Relaxed structures from a DFT study of a Si vacancy near the interface of SiO2 on 4H-SiC(11-20)

They can include metastable forms and reference structures, such as a clean host or a free molecule. Learned potentials proposed many of the starting structures, and made any amorphous part.

A periodic cell (C160H8O114Si211, charge -4), relaxed in HSE06:
493
Lattice="10.6618 10.0772 0 -10.6618 10.0772 0 0.455 0.5969 26.1351" pbc="T T T"
C -2.558 12.191 0.543
C 8.102 12.19 0.543
C -4.247 9.519 0.624
C 6.414 9.518 0.624
Si -7.862 10.227 0.64
Si 2.799 10.224 0.64
C -7.837 12.151 0.593
C 2.824 12.15 0.597
Si 4.571 5.185 0.742
C -6.112 7.074 0.668
C 4.548 7.074 0.667
Si -4.319 7.619 0.682
Si 6.343 7.618 0.681
Si -2.546 10.286 0.738
Si 8.116 10.284 0.739
Si 4.571 15.263 0.744
Si 1.022 2.633 0.783
C 0.933 4.529 0.792
C -4.326 4.595 0.839
Si -0.741 5.35 0.811
C -0.613 7.219 0.753
C -9.584 9.512 0.763
C 1.077 9.512 0.762
Si 1.022 12.711 0.787
Si -4.333 12.803 0.789
Si 6.329 12.802 0.791
C 0.934 14.607 0.792
C -4.326 14.673 0.831
Si -0.742 15.427 0.811
C -0.612 17.297 0.753
Si 1.173 7.668 0.91
Si 1.174 17.745 0.91
Si 0.127 0.167 2.242
Si -1.642 2.725 2.159
C 3.683 4.548 2.249
C -3.39 7.105 2.231
C 7.271 7.106 2.228
C -6.989 9.613 2.203
C 3.672 9.613 2.202
C -1.647 9.656 2.241
C 9.015 9.655 2.241
Si -5.214 10.223 2.178
Si 0.126 10.245 2.242
Si 5.447 10.221 2.178
Si -6.966 12.741 2.202
Si 3.695 12.74 2.203
Si -1.644 12.805 2.162
C 0.118 2.051 2.268
C -1.636 4.617 2.282
Si -3.412 5.222 2.331
Si 1.912 5.157 2.307
Si -6.943 7.71 2.266
Si 3.72 7.708 2.267
Si -1.615 7.769 2.253
C -5.202 12.11 2.264
C 0.118 12.129 2.27
C 5.459 12.11 2.266
C 3.683 14.625 2.251
C -1.635 14.696 2.281
Si 1.91 15.235 2.308
Si -3.413 15.299 2.326
Si -1.615 17.845 2.255
C 1.984 7.028 2.382
C 1.985 17.105 2.383
C -4.306 9.613 3.729
C 6.355 9.613 3.727
C -7.871 12.132 3.743
C 2.791 12.132 3.744
C -2.531 12.163 3.726
C 8.13 12.161 3.725
Si 1.012 2.676 3.809
C -4.315 4.568 3.82
C 1.015 4.557 3.825
Si -0.75 5.21 3.824
Si 4.579 5.194 3.801
C -6.048 7.096 3.779
C -0.745 7.111 3.789
C 4.613 7.095 3.779
Si -4.282 7.731 3.78
Si 1.038 7.716 3.841
Si 6.381 7.727 3.784
C -9.634 9.605 3.77
C 1.027 9.606 3.769
Si -7.862 10.242 3.765
Si 2.8 10.24 3.764
Si -2.536 10.272 3.777
Si 8.126 10.267 3.778
Si -4.314 12.759 3.8
Si 1.009 12.754 3.812
Si 6.348 12.754 3.797
C -4.313 14.647 3.808
C 1.017 14.635 3.825
Si -0.753 15.287 3.829
Si 4.576 15.273 3.798
C -0.745 17.189 3.789
Si 1.035 17.792 3.841
Si 0.13 0.163 5.325
C 0.125 2.054 5.327
Si -1.647 2.688 5.306
C -1.647 4.576 5.332
C 3.685 4.57 5.319
Si -3.418 5.205 5.347
C -3.405 7.099 5.309
C 7.255 7.102 5.309
Si -6.963 7.721 5.322
Si -1.637 7.733 5.33
Si 3.704 7.717 5.328
C -6.973 9.609 5.294
C -1.649 9.622 5.302
C 3.687 9.609 5.293
C 9.012 9.621 5.303
Si -5.198 10.245 5.301
Si 0.131 10.244 5.323
Si 5.464 10.238 5.3
C -5.2 12.133 5.315
C 0.125 12.133 5.328
C 5.46 12.133 5.315
Si -6.976 12.759 5.309
Si -1.651 12.772 5.314
Si 3.682 12.757 5.306
C 3.687 14.647 5.319
C -1.643 14.656 5.334
Si -1.639 17.803 5.336
Si 1.916 5.197 5.356
C 1.923 7.095 5.352
Si -3.423 15.279 5.35
Si 1.91 15.276 5.357
C 1.925 17.172 5.351
C -6.072 7.096 6.839
C 4.587 7.096 6.842
C -4.307 9.605 6.827
C 1.018 9.613 6.849
C 6.349 9.613 6.827
Si 2.797 10.241 6.849
C -7.871 12.134 6.833
C -2.538 12.141 6.838
C 2.791 12.136 6.83
C 8.124 12.14 6.836
C -4.302 14.655 6.841
Si 1.018 2.684 6.875
C -4.304 4.574 6.862
C 1.009 4.571 6.866
Si -0.754 5.207 6.869
Si 4.588 5.194 6.88
C -0.748 7.103 6.852
Si -4.3 7.725 6.851
Si 1.031 7.724 6.883
Si 6.366 7.714 6.871
C -9.642 9.612 6.85
Si -7.865 10.244 6.85
Si 8.124 10.241 6.857
Si -2.537 10.255 6.855
Si -4.318 12.773 6.879
Si 1.011 12.763 6.88
Si 6.347 12.762 6.863
C 1.023 14.649 6.87
Si -0.763 15.281 6.893
Si 4.584 15.28 6.862
C -0.746 17.18 6.853
Si 1.024 17.798 6.884
C 0.126 2.063 8.405
Si -1.648 2.684 8.393
C -1.642 4.575 8.389
C 3.659 4.575 8.38
Si -3.414 5.205 8.402
Si 1.917 5.201 8.407
C -3.409 7.099 8.376
C 1.919 7.099 8.395
C 7.251 7.098 8.376
Si -6.971 7.721 8.381
Si -1.637 7.732 8.395
Si 3.707 7.713 8.395
C -6.978 9.602 8.373
C -1.649 9.615 8.379
C 3.682 9.61 8.369
C 9.014 9.613 8.378
Si -5.204 10.248 8.38
Si 5.459 10.246 8.384
Si 0.126 10.251 8.401
C -5.209 12.11 8.381
C 0.124 12.139 8.404
C 5.453 12.147 8.38
Si -6.967 12.77 8.386
Si -1.659 12.781 8.412
Si 3.679 12.762 8.38
C -1.642 14.653 8.395
C 3.7 14.65 8.379
Si 1.919 15.279 8.413
C 1.924 17.176 8.395
Si -1.647 17.786 8.412
Si 0.123 20.319 8.403
Si -3.442 15.266 8.466
C -4.378 14.605 9.815
C -4.302 4.571 9.928
C 1.027 4.577 9.941
Si -0.74 5.205 9.925
Si 4.644 5.184 9.937
C -6.068 7.092 9.894
C -0.739 7.099 9.916
C 4.592 7.092 9.894
Si -4.297 7.731 9.915
Si 1.039 7.723 9.935
C -9.642 9.621 9.927
C -4.315 9.61 9.911
C 1.015 9.61 9.924
C 6.333 9.633 9.892
Si -7.87 10.244 9.919
Si 2.793 10.236 9.919
Si 8.115 10.23 9.929
Si -2.543 10.269 9.923
C -7.872 12.133 9.902
C -2.546 12.141 9.923
C 2.786 12.13 9.895
C 8.119 12.14 9.917
Si -4.315 12.835 9.949
Si 6.342 12.754 9.937
C 1.053 14.656 9.919
Si 4.583 15.276 9.927
C -0.733 17.178 9.915
Si 1.015 17.798 9.936
Si 1.024 2.692 9.955
Si 6.396 7.692 9.965
Si 1.003 12.775 9.965
Si -0.776 15.267 9.978
C -1.63 4.574 11.449
C -3.38 7.097 11.433
C 7.287 7.26 11.431
Si -6.966 7.713 11.423
Si 3.725 7.692 11.426
C -6.981 9.599 11.448
C -1.654 9.616 11.445
C 3.677 9.596 11.447
C 9.036 9.642 11.443
Si -6.973 12.767 11.439
Si 3.666 12.751 11.429
C 0.121 2.09 11.508
Si -1.655 2.681 11.457
C 3.697 4.559 11.461
Si -3.404 5.202 11.459
Si 1.952 5.204 11.481
C 1.931 7.099 11.457
Si -1.612 7.739 11.454
Si 5.45 10.235 11.451
Si -5.218 10.271 11.45
Si 0.123 10.259 11.47
Si 10.782 10.264 11.47
C -5.216 12.14 11.473
C 0.114 12.127 11.505
C 5.442 12.142 11.472
Si -1.671 12.844 11.463
C -1.482 14.61 11.457
C 3.697 14.635 11.453
Si 1.915 15.277 11.477
C 1.931 17.178 11.453
Si -1.663 17.782 11.453
C -6.01 7.029 12.885
C 4.65 7.028 12.895
Si -4.282 7.745 12.937
Si 6.415 7.699 12.898
C -7.923 12.111 12.918
C 2.734 12.109 12.906
Si -0.749 15.291 12.919
C -4.285 4.563 13.009
Si 4.638 5.137 13.013
Si -0.706 5.228 12.958
C -0.708 7.109 12.995
Si 1.081 7.739 13.005
C -4.357 9.623 12.979
C 1 9.61 13.004
C 6.289 9.645 12.999
Si -7.893 10.235 12.983
Si -2.581 10.249 12.972
Si 2.769 10.227 12.978
Si 8.076 10.204 12.963
C -2.583 12.121 12.991
C 8.082 12.12 12.983
Si 6.326 12.75 13.031
Si -4.342 12.801 13.044
Si 1.006 12.81 13.043
Si 4.596 15.23 12.991
C -0.703 17.187 12.991
Si 1.053 17.813 12.997
C 1.006 19.698 13.001
Si 1.029 2.728 13.058
C 1.076 4.625 13.05
C 1.103 14.704 13.066
C -4.4 14.554 13.272
Si -1.689 2.725 14.419
Si -6.808 7.673 14.378
Si 3.87 7.679 14.375
C -1.678 9.556 14.45
C 8.988 9.551 14.449
Si -7.085 12.683 14.447
Si 3.568 12.675 14.419
Si -1.697 12.827 14.419
C -1.632 4.608 14.465
Si -3.378 5.299 14.475
C -3.404 7.156 14.483
C 2.074 7.211 14.531
C 7.262 7.163 14.493
Si -1.647 7.708 14.505
C -6.941 9.508 14.471
C 3.713 9.527 14.479
Si 0.029 10.224 14.492
Si 10.689 10.213 14.489
C -1.618 14.69 14.479
Si -3.404 15.36 14.487
C 2.077 17.283 14.52
Si -1.648 17.76 14.493
C 0.054 2.039 14.581
C 3.679 4.508 14.604
Si 1.992 5.323 14.608
Si -5.218 10.221 14.572
Si 5.446 10.222 14.564
C -5.314 12.08 14.564
C 0.057 12.117 14.576
C 5.353 12.123 14.572
C 3.736 14.58 14.584
Si 1.989 15.399 14.581
H -2.171 9.94 15.35
H 8.485 9.922 15.348
H -7.789 12.157 15.636
H 2.878 12.18 15.627
O -5.905 7.252 15.721
O 4.748 7.291 15.736
O 0.932 5.086 15.83
O -0.996 6.93 15.849
O -4.465 9.449 15.83
O -7.598 9.47 15.784
O 3.039 9.506 15.781
O 6.191 9.473 15.831
O -5.114 12.805 15.81
O 0.978 15.151 15.832
O -0.946 17.01 15.838
O -4.221 5.014 15.851
Si -0.667 5.326 15.893
Si -4.374 7.812 15.944
Si 6.301 7.816 15.934
Si 1.782 8.425 15.927
O 0.544 9.465 15.853
O 5.48 12.779 15.868
Si -5.589 14.4 15.901
Si -0.641 15.398 15.877
Si 1.781 18.49 15.924
O 0.567 19.557 15.852
O 0.324 2.443 15.976
O -2.186 12.413 15.964
O 8.445 12.423 15.951
O 0.355 12.513 15.966
Si 4.996 14.363 15.963
O -4.173 15.198 15.984
Si -0.987 2.826 16.91
Si -0.954 12.909 16.904
O -1.084 4.439 17.206
O -1.023 14.518 17.213
O 1.667 7.654 17.345
O 1.672 17.723 17.343
O 4.382 4.564 17.371
O -3.745 7.49 17.426
O 6.928 7.544 17.431
O 4.382 14.687 17.421
O -0.987 2.099 18.327
O -0.944 12.179 18.326
Si 1.719 7.819 18.932
Si -3.511 8.123 18.898
Si 7.156 8.153 18.901
Si -6.103 14.361 18.919
Si 1.722 17.888 18.93
O -2.068 8.871 18.985
O 8.595 8.913 19
Si 4.557 14.364 18.972
O -7.368 8.048 19.25
O -4.812 9.057 19.167
O 5.852 9.082 19.188
O 3.29 8.056 19.255
O -6.62 12.892 19.296
O 4.012 12.901 19.302
O 0.616 8.934 19.361
O -4.559 14.443 19.377
O 6.112 14.412 19.385
O 0.622 19.004 19.361
O -6.952 10.442 19.641
O 3.703 10.449 19.636
O 3.714 5.314 19.822
O 1.384 6.498 19.823
O 1.393 16.566 19.823
Si -1.333 2.144 19.89
Si -6.262 9.033 19.866
Si 4.397 9.041 19.871
Si -1.339 12.224 19.874
O 3.737 15.4 19.879
Si -0.841 9.233 19.995
Si -0.829 19.317 20.003
O -3.475 7.083 20.135
O 7.204 7.111 20.137
O -2.886 12.578 20.121
Si -7.335 11.845 20.249
O 7.781 12.557 20.163
O 1.738 2.025 20.262
Si 3.31 11.841 20.258
O 1.723 12.094 20.273
O -0.999 10.766 20.438
O 9.708 10.775 20.454
Si -3.785 13.804 20.635
O -0.477 3.232 20.719
Si 2.47 5.721 20.748
O -0.49 13.295 20.738
Si 6.881 13.788 20.66
Si 2.462 15.801 20.773
Si 1.003 3.012 21.303
O -2.925 4.886 21.343
Si 0.99 13.084 21.315
O -2.923 14.972 21.327
O 1.748 4.436 21.393
O -0.933 8.455 21.402
O -6.072 8.667 21.43
O 4.576 8.681 21.438
O 1.741 14.508 21.401
O -0.922 18.536 21.408
Si -3.489 6.373 21.581
Si -3.48 16.46 21.572
O -6.916 11.881 21.807
O 3.74 11.877 21.812
O -4.815 13.326 21.766
O 5.833 13.326 21.776
O 3.037 6.613 21.983
O 3.022 16.699 22.006
O -5.002 6.385 22.168
O 5.668 6.399 22.159
Si -6.258 7.382 22.39
Si 4.405 7.384 22.383
O -2.55 7.032 22.717
Si -5.64 12.308 22.678
Si 5.014 12.298 22.687
O -2.541 17.107 22.717
O 1.017 2.341 22.787
Si -1.671 8.379 22.826
O 1.018 12.412 22.797
Si -1.667 18.454 22.827
O -4.748 11.024 23.02
O 5.914 11.019 23.019
O -2.671 9.595 23.155
O 7.995 9.595 23.154
O -6.276 7.888 23.919
O 4.379 7.881 23.916
O -0.535 8.291 23.98
Si -3.46 10.754 23.956
Si 7.203 10.751 23.956
O -2.567 12.108 23.964
O 8.09 12.109 23.962
O -6.123 13.002 24.041
O 4.534 12.991 24.049
O -0.531 18.369 23.983
O -0.618 3.776 24.076
O -0.615 13.854 24.079
Si 0.865 3.148 24.178
Si 0.866 13.224 24.184
O 2.231 4.029 24.36
O 2.232 14.106 24.363
O -3.06 4.56 24.466
O -3.057 14.638 24.461
Si -2.009 3.306 24.788
Si -2.008 13.385 24.787
Si 3.643 3.667 25.144
Si 3.642 13.742 25.149
Si -6.705 8.344 25.398
Si 3.955 8.341 25.396
Si -0.363 8.977 25.429
O -4.177 10.474 25.406
O 6.485 10.475 25.406
Si -0.362 19.055 25.431
Si -2.891 5.788 25.541
O -3.215 7.406 25.486
O 7.447 7.408 25.482
O -6.794 9.981 25.498
O 3.866 9.979 25.496
O -1.518 10.108 25.548
O 9.144 10.11 25.547
Si -2.891 15.866 25.536
O 0.772 2.454 25.639
O 4.321 5.092 25.552
O 0.96 9.953 25.554
O 0.773 12.53 25.645
O 4.324 15.166 25.554
O 0.961 20.031 25.555
O -1.283 5.644 25.707
O 2.465 7.743 25.719
H -4.64 12.971 25.748
O -1.283 15.725 25.706
O 2.468 17.821 25.719
H 6.019 12.973 25.751
H 1.912 5.527 26.058
H 1.914 15.605 26.059
